Simulation summary

[PBE+D3(BJ)] HfSn3Zr4S16 (C2/m): alloy formation enthalpy from the P2/m parent compounds HfZrS4 and SnZrS4 = 7.078 meV per atom
[PET-MAD-S 1.6+D3(BJ) (machine-learned potential)] monoclinic Zr2SnHfS8 (P2/m, No. 10): alloy formation enthalpy from the P2/m parent compounds HfZrS4 and SnZrS4 = 6.381 meV per atom